Calculated properties

[DFT-r2SCAN] (001)-oriented PrSn2 surface in Cmmm, No. 65, terminated by a half-occupied layer of Pr2Sn over 3 Sn: E_surf = 1.03 J/m^2
[DFT-r2SCAN] Nb0.75Ta0.25FeP in Pnma, No. 62, random mixed crystal: formation energy per atom = -0.77 eV atom⁻¹